| crystal | theory | E_form [eV atom⁻¹] |
|---|---|---|
| half-Heusler CoTiSb | rev-vdW-DF2 | -0.66 |
| cubic Laves phase Fe2Lu | HSE06 hybrid DFT | 0.04 |